{"compound": "PdNiF6 (palladium nickel fluoride)", "space_group": "No. 148", "method": "r²SCAN", "cell parameter a [Å]": 4.887, "unit-cell parameter c [Å]": 13.50, "ρ_calc [g cm⁻³]": 4.979, "⟨dNN⟩ [Å]": 1.937, "expt.": "a = 4.93, c = 13.7 Å (LiSbF6 type)"}
{"compound": "Mg2Si (magnesium silicide)", "space_group": "No. 225", "system": "-1% isotropic strain within the (111) plane", "method": "r²SCAN", "cell parameter a [Å]": 6.294, "ρ_calc [g cm⁻³]": 2.043, "⟨dNN⟩ [Å]": 2.718, "smallest first-neighbour distance of silicon [Å]": 2.718, "maximum first-shell Si–neighbour separation r_max [Å]": 2.747, "ε⊥ (normal to the (111) plane) [%]": 0.401, "expt.": "unstrained Mg2Si (Fm-3m): a = 6.338 Å (300 K); unstrained Mg2Si (antifluorite, Fm-3m): density 2 g/cm³"}
{"compound": "InAl2N3 (indium aluminum nitride)", "space_group": "No. 44", "method": "r²SCAN", "cell parameter a [Å]": 3.211, "lattice parameter b [Å]": 9.716, "unit-cell parameter c [Å]": 4.579, "ρ_calc [g cm⁻³]": 4.901, "⟨dNN⟩ [Å]": 1.927, "smallest first-neighbour distance of indium [Å]": 2.137}
{"compound": "intermetallic Y2NiZn", "space_group": "No. 225", "method": "r²SCAN", "cell parameter a [Å]": 6.930, "ρ_calc [g cm⁻³]": 6.026, "⟨dNN⟩ [Å]": 3.001}
{"compound": "TiSe (titanium selenide)", "space_group": "No. 194", "system": "uniaxially strained by +1% along [0001]", "method": "PBEsol", "cell parameter a [Å]": 3.346, "unit-cell parameter c [Å]": 6.828, "ρ_calc [g cm⁻³]": 6.362, "⟨dNN⟩ [Å]": 2.578, "smallest first-neighbour distance of selenium [Å]": 2.578, "maximum first-shell Se–neighbour separation r_max [Å]": 2.578, "expt.": "unstrained TiSe (NiAs type (B8), P63/mmc): a = 3.56, c = 6.22 Å"}
{"compound": "intermetallic TiRh3", "space_group": "No. 194", "method": "r²SCAN", "cell parameter a [Å]": 5.462, "unit-cell parameter c [Å]": 4.331, "ρ_calc [g cm⁻³]": 10.58, "⟨dNN⟩ [Å]": 2.678, "expt.": "TiRh3 (Pm-3m): density 10.51 g/cm³"}
{"compound": "Mg4Bi2AsPO12", "space_group": "No. 38", "method": "r²SCAN", "cell parameter a [Å]": 5.343, "lattice parameter b [Å]": 7.854, "unit-cell parameter c [Å]": 12.09, "ρ_calc [g cm⁻³]": 5.324, "⟨dNN⟩ [Å]": 1.823, "maximum first-shell As–neighbour separation r_max [Å]": 1.691}
{"compound": "intermetallic Ta2MnRu", "space_group": "No. 225", "method": "r²SCAN", "cell parameter a [Å]": 6.207, "ρ_calc [g cm⁻³]": 14.39, "⟨dNN⟩ [Å]": 2.688}